Computed values

crystal  system  theory  remark  energy relative to the starting structure at path length s = 2.21 Å [meV per 5-atom cell]  energy relative to the starting structure at path length s = 2.55 Å [meV per 5-atom cell]  energy relative to the starting structure at path length s = 2.88 Å [meV per 5-atom cell]  energy relative to the starting structure at path length s = 3.18 Å [meV per 5-atom cell]  energy relative to the starting structure at path length s = 3.51 Å [meV per 5-atom cell]  energy relative to the starting structure at path length s = 3.85 Å [meV per 5-atom cell]
α-In₂Se₃-type monolayer GaInS₃ (S-Ga-S-In-S, bottom to top)  polar phase with the 4-coordinated metal on the bottom, coherent switching at fixed cell from the state with the 4-fold metal below and 6-fold above, s: path length over all atoms  r2SCAN+rVV10  not checked against measurements  368.6  463.0  531.6  557.9  562.1  560.6